First-principles data

Task: estimate the r²SCAN result for Ge incorporated on the Bi sublattice (Ge(Bi)) in BaLaNiBiO6 (space group Cm, monoclinic) (1 in 4) (remark: doubtful).
Answer: total spin magnetic moment of the cell 3 μ_B and maximum local spin moment 1.510 μ_B

Task: estimate the GGA-PBEsol result for Rb incorporated on the Cs sublattice (Rb(Cs)) in Cs2NaFeBr6 (space group I4/mmm, tetragonal) (1 in 6) (remark: not the ground state).
Answer: total spin magnetic moment of the cell 15 μ_B and maximum local spin moment 3.839 μ_B

Task: estimate the r²SCAN result for P substituting for O (4-fold site) in fergusonite LuNbO4 (space group C2/c) (3.12% P).
Answer: total spin magnetic moment of the cell 1 μ_B and maximum local spin moment 0.405 μ_B

Task: estimate the LMBJ result for Sn incorporated on the As sublattice (Sn(As)) (site 1 of 3) in Al6PAs5 (space group C222, orthorhombic) (1 in 10) (remark: doubtful).
Answer: total spin magnetic moment of the cell 0.333 μ_B and maximum local spin moment 0.103 μ_B